ωB97M-V//ωB97X-D3(BJ) (ωB97X-V for some structures) predicts that the gas-phase reaction MoCl5 + SiH3NHSiH3 → Mo(N(SiH3)2)Cl4 + HCl (second reactant: a molecular model of an imide bridge; surface modeled: silicon nitride) (remark: not checked against measurements) has a Δ‡H at 298 K (doublet PES, referenced to separated reactants) of 30.0 kJ/mol.
PBEsol on r²SCAN geometries gives iridium in place of an zirconium atom in amorphous Ni50Zr50 (arithmetic mean over sites) (remark: not checked against measurements; a learned potential made the glass; only 2 sites gave a value) an energy of substitution with Ir and Zr chemical potentials taken from the bulk elements of -0.71 eV.
HSE06 gives H_i migration in monoclinic hafnium(IV) oxide (path: the lowest for long-range travel within one plane, charge +1) (remark: not checked against measurements) an Em of 0.53 eV.
HISS predicts that the N-for-O substitution in amorphous In-Ga oxide with 1 In to every 2 Ga (threefold O site in the pristine host, with Ga at 1.84 Å and In at 2.11 and 2.19 Å) (remark: a learned potential made the glass; not checked against measurements, and a related check on crystals missed; a single hole may be bound too weakly; one site in one model; includes a lasting rearrangement of the glass) has a donor ionization energy (0/+1) of 1.24 eV and a (0/+1) thermodynamic transition level above the valence band edge of 2.77 eV.
r²SCAN+rVV10 predicts that wurtzite ZnO with Sr on 8.33% of the cation sites (stress-free, one quasi-random Zn44Sr4O48 cell) has a mean in-plane Born effective charge of Zn (plane normal to c) of 2.07 e, an average Born effective charge of Zn along the c axis of 2.12 e, a mean in-plane Born effective charge of Sr (plane normal to c) of 2.40 e, an average Born effective charge of Sr along the c axis of 2.46 e, a mean in-plane Born effective charge of O (plane normal to c) of -2.10 e and an average Born effective charge of O along the c axis of -2.15 e.
scalar-relativistic r²SCAN gives an isolated pair of neutral H and Rb atoms (lowest electronic state found, the interaction energy over the bare nuclei's repulsion) (remark: not checked against measurements) a screening function χ at an internuclear separation of 1.2 Å of 0.0126, a screening function χ at an internuclear separation of 1.3 Å of 0.00892, a screening function χ at an internuclear separation of 1.4 Å of 0.00576, a screening function χ at an internuclear separation of 1.5 Å of 0.00303, a screening function χ at an internuclear separation of 1.6 Å of 0.000685 and a screening function χ at an internuclear separation of 1.8 Å of -0.00299.
rev-vdW-DF2 gives AlBr2Cl_ads → AlBr2_ads + Cl_ads on aluminum-terminated Al3Ta(110) (remark: this method missed its lab check; no saddle was found on the path; the top lies below the separated reactants or products) an activation energy along the proposed path, from the adsorbed reactant of 0.34 eV and a barrier along the proposed path, relative to the gas-phase reactant of -2.07 eV.
rev-vdW-DF2 gives an ordered monolayer of the aminosilane C14H16F17NSi (O-H* + R-SiMe2(NMe2) → O-SiMe2R* + HNMe2, R = 1H,1H,2H,2H-perfluorodecyl) on α-quartz SiO2(0001) with 9.7 geminal silanols per nm² (1.95 molecules per nm², 2 per cell) (remark: this kind of calculation missed its lab check; such tilts were far too large) an average tilt of the tails away from the perpendicular to the surface of 56.5 deg.
rev-vdW-DF2//r²SCAN+rVV10 gives the reaction SnH2* → Sn* + H2(g) (elimination from an adsorbed fragment; the group's H leaves with one of its own H atoms) bridging neighbouring atoms of two dimers in one row (Ge and Ge) on otherwise adsorbate-free Si(001)-(2×1) capped by one monolayer of Ge (periodic surface cell, 2.36 nm²) (remark: not checked against measurements; the surface rearranged as it relaxed) an activation barrier from the start of the path of 0.79 eV and an energy barrier of the reverse surface reaction, from adsorbed products of 1.10 eV.
HISS gives a Re interstitial defect in diamond cubic elemental silicon [Fd-3m, #227] (net magnetization 1 μB (q = 0), 2 μB (q = -1)) (remark: the spin is unsure; such barriers missed their lab check, and real ones can be far lower) an electron capture barrier Eb (classical, CCD, initial charge state q = 0) of 0.01 eV and a Marcus barrier for electron capture in charge state 0 of 0.01 eV.
binary-encounter-Bethe (BEB) theory on Hartree-Fock orbitals with an ωB97M-V threshold predicts that gaseous ReO3(OH) (name: hydroxotrioxorhenium) (remark: not checked against measurements; Hartree-Fock's electronic state may differ from DFT's) has a total electron-impact ionization cross section Q_ion(15 eV) of 0.382 Å², a total electron-impact ionization cross section Q_ion(20 eV) of 1.74 Å², a total electron-impact ionization cross section Q_ion(30 eV) of 4.60 Å², a total electron-impact ionization cross section Q_ion(50 eV) of 7.50 Å², a total electron-impact ionization cross section Q_ion(70 eV) of 8.60 Å² and a total electron-impact ionization cross section Q_ion(100 eV) of 9.01 Å².
HSE06-D3(BJ)//r²SCAN+rVV10 predicts that the etch step *GaF2 + HF(g) → *GaF2-F + H (on 1 O) (HF splitting its H-F bond; once the site has reacted with 2 HF) on bare amorphous InGaZnO4 surface (1.16 nm^2 surface supercell) (remark: not checked against measurements; one patch of a glass that a learned potential made) has an initial-state adsorption energy E_ads (negative values indicate binding) of -0.52 eV.